Computed values

Within AM05, TiTaO4 [P2/c, #13] is found to have a magnetization M of 0.17 μB per atom. Within PBEsol+D3(BJ), ordered Mg0.5Zn0.5O [R-3m, #166] (remark: doubtful: it includes the strain energy of another functional's geometry) is found to have a relative energy E_rel (reference: Pna21 structure) of -52.07 meV atom⁻¹. Within DFT-HSE06, Nb5Ir [C2/m, #12] is found to have a calculated E_gap of 0.00 eV. Hf6WSi [Pm-3, #200] was studied in DFT-PBEsol, where its lowest optical phonon frequency at Γ (imaginary shown as negative) equals -35.90 cm^-1. W2Co3Al3 [P4mm, #99] was studied in GAM, where its volume equals 13.0 Å3/atom. Ba2Pt2Pd2P3 [I-4m2] was studied in TASK, where its density of states within about 0.2 eV of the Fermi energy equals 0.355 states/eV per atom. Within MACE-MPA-0 (machine-learned potential), BaPt2Si [P6_3/mmc, #194] is found to have a volume of 22.9 Å3/atom. Co3Pd [P-6m2, #187] (treated as non-magnetic) was studied in DFT-r2SCAN (remark: doubtful: it includes the strain energy of another functional's geometry), where its E − E(FM start) equals 673.8 meV per Co atom. CoPt2 [Immm, #71] (spin spiral with a rotation angle of 90°) was studied in DFT-PBEsol (remark: doubtful), where its relative energy vs. the run started with all spins parallel equals 130.6 meV per Co atom. Within DFT-HSE06, AlSiSb [P3m1, #156] is found to have a calculated minimum vertical band gap of 0.601 eV. Within DFT-HSE06, MgLaIrGe2 [I-4m2, #119] (+3.6% [001] uniaxial strain, lateral dimensions fixed) is found to have a density of states within about 0.2 eV of the Fermi energy of 0.323 states/eV per atom, an elastic strain energy of 14.38 meV atom⁻¹ and a uniaxial tensile stress (negative in compression) of 6.231 GPa. Within DFT-r2SCAN, HfW2N3 [P2_1/m, #11] is found to have a density of states within about 0.4 eV of the Fermi energy of 0.279 states/eV per atom, a modulus of rigidity (Hill average) of 152.8 GPa, an isotropic Young's modulus in the Voigt–Reuss–Hill (VRH) scheme of 395.2 GPa, a νH of 0.293, a longitudinal sound velocity vl (polycrystalline) of 5.839 km s⁻¹ and a transverse elastic wave velocity in the polycrystal of 3.157 km s⁻¹. ordered Sn0.5Ge0.5Se0.125S0.125Te0.75 [P-1, #2] (biaxially strained by +2.4% in the (001) plane) was studied in DFT-r2SCAN, where its distance from sulfur to the furthest atom in its first coordination sphere equals 3.204 Å and its relative change in the (001) interplanar spacing equals -1.162 %. Within DFT-PBEsol, BaCaAg4Ge2S8 [P222] is found to have a volume of 21.9 Å3/atom. tetragonal perovskite strontium hafnate (ε_[110] = +1.5%, uniaxial) was studied in DFT-HSE06, where its volume equals 13.7 Å3/atom. Within DFT-r2SCAN, ordered CaIn0.8Al0.2 [P4/mmm, #123] (in the Ca5Mg4Al lattice) is found to have a K0 of 27 GPa.